[r2SCAN+rVV10] C8H4IMnO3 (space group P212121): average Mn Bader charge = 1.04 e, average H Bader charge = 0.13 e, average C Bader charge = 0.24 e, average O Bader charge = -1.23 e, average I Bader charge = 0.21 e
[r2SCAN+rVV10] monoclinic YbO2H2Cl (space group P2_1/m, no. 11): modulus of rigidity (G) = 34.2 GPa, Young's modulus E = 86.9 GPa, negative ratio of transverse to axial strain = 0.27, density = 5.94 g/cm³, bulk modulus B = 58.6 GPa, universal elastic anisotropy (A_U) = 1.9
[DFT-r2SCAN] cubic intermetallic NbMnFeGa (space group F-43m, no. 216): reflectance at 450 nm = 53 %, reflectance at 550 nm = 51 %, reflectance at 633 nm = 48 %, reflectance at 650 nm = 48 %
[r2SCAN shifted to the HSE06 gap] tetragonal Nb2SrNaO6F (space group I-4m2, no. 119): n_∞ = 1.89, electronic contribution to the dielectric constant = 3.59, index of refraction at 589 nm = 1.94, long-wavelength birefringence = 0.023, birefringence Δn at 589 nm = 0.041, reciprocal dispersive power = 27
[DFT-r2SCAN] rhombohedral intermetallic Mg6Al7 (space group R-3m, no. 166): abs. cross section per particle volume (small sphere in water, 400–700 nm) = 5.1 μm²/μm³, abs. cross section per particle volume (small sphere in water, 700–1350 nm) = 1.4 μm²/μm³
[r2SCAN+rVV10] Cu3PdCl8 (space group C2/m): calculated E_g = 0.57 eV
[DFT-r2SCAN] monoclinic intermetallic Ba3In4Sn2 (space group C2/m, no. 12): Im ε_inter at ħω = 0.5 eV = 21, Im ε_inter at ħω = 0.75 eV = 16, Im ε_inter at ħω = 1 eV = 14, Im ε_inter at ħω = 1.25 eV = 18, Im ε_inter at ħω = 1.5 eV = 19, Im ε_inter at ħω = 2 eV = 19
[DFT-r2SCAN] rhombohedral samarium terbium oxide Sm3TbO6 (space group R-3, no. 148): electron DOS mass m_de = 0.47 m0, N_c at room temperature = 8.1e+18 cm⁻³, energy separation between the two lowest conduction bands = 0.57 eV, hole effective mass m_p* = 5.6 m0, DOS effective mass m*_DOS (holes) = 11 m0, effective density of states for holes at room temperature = 9.2e+20 cm⁻³
[DFT-r2SCAN] orthorhombic yttrium iridium silicide Y4IrSi3 (space group Pmm2, no. 25) (remark: metallic, and in good metals electrons carry most of the heat): Pugh's ratio B/G = 1.90, longitudinal acoustic velocity = 5.20 km s⁻¹, transverse sound velocity = 2.89 km s⁻¹, average sound velocity = 3.22 km s⁻¹, Debye temp. = 343 K, κ_min = 0.78 W/m-K
[DFT-r2SCAN] Mn8Si2B3 (space group Pmmn): modulus of rigidity (G) = 115 GPa, Young's modulus E = 275 GPa, negative ratio of transverse to axial strain = 0.20, density = 6.23 g/cm³, bulk modulus B = 153 GPa, universal elastic anisotropy (A_U) = 0.38
[r2SCAN+rVV10] orthorhombic lead protactinium selenide Pb2Pa2Se7 (space group Imm2, no. 44): E_above_hull = 29 meV per atom, cohesive energy of the solid = 4.70 eV atom⁻¹, density = 8.37 g/cm³, spin-orbit-corrected formation energy per atom = -1.141 eV atom⁻¹
[r2SCAN+rVV10] tetragonal Ga2AgAsSe2 (space group I-4m2, no. 119): modulus of rigidity (G) = 23.2 GPa, Young's modulus E = 62.1 GPa, negative ratio of transverse to axial strain = 0.34, density = 5.57 g/cm³, bulk modulus B = 64.4 GPa, universal elastic anisotropy (A_U) = 0.53